{"compound": "clean copper (111) surface", "system": "reaction Ru(EtCp)2 → C14H17Ru* + H* (by C-H scission; Ru(EtCp)2 = bis(ethylcyclopentadienyl)ruthenium) at a full inhibitor layer of 3-hexyne (bound by hexyne → C6H9* + ½ H2; 2.7 per nm²), 1.48 nm² cell", "method": "optB88-vdW//r2SCAN+rVV10", "remark": "not checked against measurements; the inhibitors move aside, over an unknown barrier", "ΔEr for forming the adsorbed products from the non-interacting reactants [eV]": 0.41}
{"compound": "interfacial Cl in the Ir(111)/Ta-TaN(0001) coincidence interface (Ta-terminated TaN, WC structure type)", "system": "one solute atom per 1.02 nm², matched at 16:13 surface cells, rotated by 13.9°, TaN strained by 2.7% and 2.7%", "method": "r2SCAN", "remark": "this method missed its lab check; an idealized interface, with no sites tried inside the TaN; the host has moments that may be an artifact; the conductor would break within itself first", "change in ideal work of separation per segregant atom, Rice-Wang thermodynamic model, segregant on the TaN fracture surface (negative if embrittling) [eV]": -7.14, "change in interfacial work of separation ΔW_sep per area, solute on the TaN side after fracture [J/m²]": -1.12}
{"compound": "pristine (010) facet of Pnma NiSi (smallest lattice constant b)", "system": "surface Ni atom (bonded to 4 Si, and to Br of the adsorbate; 0.2 Å above the adsorbate-free surface's top heavy atom) beside reacted SiBr4 (split into Br3Si (on Ni and Si) and Br (on Si)), coverage 0.89 per nm²", "method": "RPBE ΔSCF on r2SCAN+rVV10 geometries", "remark": "its lab check passed, but had no case like this; the thin slab distorts; the surface is metastable, as it has a lower form; its calibration, in a metal, may not carry over; other products may be lower", "BE(Ni 2p3/2) relative to the Fermi edge with single-line experimental calibration [eV]": 852.85}
{"compound": "a-Al2O3 with a surface OH coverage of 7.2 per nm²", "system": "reaction O-[C2H6ClSi]* + MoCl5 → O-MoCl4* + [C2H6ClSi]Cl at a full inhibitor layer of dichlorodimethylsilane (bound by SiMe2Cl2 + H* → SiC2H6Cl* + HCl; 3.6 per nm²), less one molecule per cell,, 1.11 nm² cell", "method": "r2SCAN+rVV10", "remark": "not checked against measurements; one patch of a glass that a learned potential made; the separated products may be too high; the slab has a lower form", "ΔEr for non-interacting reactants going to non-interacting products [eV]": -0.52}
{"compound": "Si(100)-(2×1), with one H on each dimer atom", "system": "band of the bend of CH bonded to two C and Hf (mixed with the C-C stretch of CH bonded to two C and Hf; the 4th highest in wavenumber of 6 such; 2 modes per cell) at the reacting site after the step Si-H* + HfCp(NMe2)3 → Si-Hf(C5H5)(NMe2)2* + HNMe2, 1.2 nm² cell", "method": "PBEsol", "remark": "the product may have lower forms", "intensity-weighted band centre (harmonic) [cm⁻¹]": 1002}
{"compound": "elementary step AlH(CH3)2* → Al(CH3)2* + H* at the Al/Sc-terminated (111) surface of Al3Sc", "method": "r2SCAN+rVV10//rev-vdW-DF2", "remark": "this method puts whole depositions too far uphill", "reaction energy for separately adsorbed reactants and products [eV]": -0.33}
{"compound": "an SnS-type monolayer of GeSe", "system": "at -4% biaxial strain, relaxed from a polar start", "method": "r2SCAN+rVV10", "remark": "not checked against measurements", "closest Ge–Se contact around 5-coordinate Ge [angstrom]": 2.52, "longest Ge-Se distance for 5-coordinate Ge [angstrom]": 3.23}
{"compound": "monoclinic zirconia", "space_group": "P2_1/c, monoclinic", "system": "fluorine-vacancy pair (F_O–v_O), charge 0, spin 1/2, on the O site with 4 Zr at a mean 2.21 Å and the O site with 3 Zr at a mean 2.09 Å, about C1 symmetry, nucleus: Zr with 6 O at 2.09 to 2.26 Å, 3.34 Å from the atom with the most spin", "method": "DD-PBE0 on HSE06 geometries", "remark": "hardly checked against measurements for such a metal; much of the isotropic part may be the PAW potential's error; the isotropic part is numerically unsure by about 3 MHz; the orbital term is left out, and may be large; the isotropic part lacks core polarization", "a_iso(⁹¹Zr) [MHz]": 24.0}
{"compound": "amorphous SiO2 surface with 4.1 OH nm⁻²", "system": "etch step (*O)2Si(OH)2 + HF(g) → (*O)SiF(OH)2 + *OH (HF breaking the Si-O back bond, with a neighbouring group of the surface as the proton's relay), at a site where one Si atom starts bonded to O at 1.60, O at 1.63, O at 1.64, O at 1.64 Å, 1.45 nm² cell", "method": "HSE06-D3(BJ)//r2SCAN+rVV10", "remark": "not checked against measurements; one patch of a glass that a learned potential made; one site of one small amorphous model; the surface is metastable, as it has a lower form", "adsorption energy before reaction (negative if bound) [eV]": -0.56, "ΔE_rxn (separated reactants → product) [eV]": -0.50, "product energy relative to the isolated reactants, at the most favourable site found [eV]": -0.73}
{"compound": "a-InGaZnO4 model prepared by cooling at 270 K/ps", "system": "O atom (bonded to 2 Ga and 1 Zn; 3.61 Å from the defect) at an O vacancy (charge 0; the missing O was bonded to 2 In and 1 Ga; nearest metals In at 1.7 Å, In at 2.1 Å, Ga at 2.4 Å, Ga at 3.1 Å and Ga at 3.4 Å)", "method": "r2SCAN", "remark": "not checked against measurements; a learned potential made the glass; the structure isn't a minimum in HSE06; with the core hole its sign may differ", "O 1s binding energy shift without final-state effects, relative to the O average in the defect-free film [eV]": 0.63, "initial-state contribution to the O 1s binding energy shift, referenced to the same atom with no defect present [eV]": 0.06}
{"compound": "aluminum arsenide (AlAs)", "space_group": "F-43m, cubic", "system": "90° Lomer dislocation, Burgers vector 1/2⟨110⟩, line along ⟨110⟩, glide plane (001), core structure: 5/7 ring, dipole array with cores 20 Å apart", "method": "r2SCAN", "remark": "not checked against measurements; the crystal between the cell's cores is strongly sheared", "dislocation core energy per unit length (core radius rc = b), average of the Al and As cores [eV/Å]": 0.341, "average dislocation energy per unit length for the aluminum and arsenic cores, core and elastic terms included [eV/Å]": 1.139, "elastic energy prefactor Kb²/(4π) of the dislocation line [eV/Å]": 0.517, "excess volume per unit length, mean of the Al and As cores [Å³/Å]": 2.5}
{"compound": "[CrCl(OH)3(H2O)2]- in aqueous media", "system": "octahedral, quartet", "method": "B3LYP-D4/C-PCM with 12 explicit outer waters", "⟨d(Cr–Cl)⟩ [angstrom]": 2.463, "⟨r(Cr–OOH)⟩ [angstrom]": 1.951, "mean Cr–O(water) bond distance [angstrom]": 2.085, "number of H-bonds donated to outer-shell waters": 5, "number of hydrogen bonds accepted from outer-sphere water molecules": 8}
{"compound": "gas-phase reaction Ru(CO)4(NH3) → Ru(CO)4 + NH3", "method": "r2SCAN-D4//PBE0-D3(BJ)", "remark": "this method missed its lab check", "bond-breaking enthalpy at 298 K [kJ/mol]": 99.0}
{"compound": "amorphous indium-gallium oxide (1:5 In:Ga)", "system": "In atom (bonded to 5 O; 3.82 Å from the defect) at an O vacancy (charge +2; the missing O was bonded to 3 Ga; nearest metals Ga at 1.7 Å, Ga at 2.1 Å, Ga at 2.2 Å, Ga at 2.4 Å and Ga at 3.2 Å)", "method": "r2SCAN", "remark": "such values missed their lab check, which had only other elements; a learned potential made the glass", "C_Q(¹¹⁵In) [MHz]": -288, "η (EFG)": 0.70}
{"compound": "the gas-phase dissociative electron attachment e⁻ + GaMe2(Me-amd) → GaMe2 + Me-amd⁻", "system": "Me-amd: N,N'-dimethylacetamidinato", "method": "PBE0-D3(BJ)//ωB97X-D3(BJ)", "remark": "not checked against measurements", "thermochemical threshold Eth(0 K) [eV]": 2.47}
{"compound": "amorphous mixed oxide of indium, gallium and zinc in the atomic proportions 2:1:3", "system": "O atom (bonded to 1 In, 1 Ga and 2 Zn at 1.90 to 2.38 Å), defect-free, quenched sample 2", "method": "HSE06 on r2SCAN geometries", "remark": "such values missed their lab check; a learned potential made the glass", "electric quadrupole coupling constant C_Q of the O-17 nucleus [MHz]": -3.01}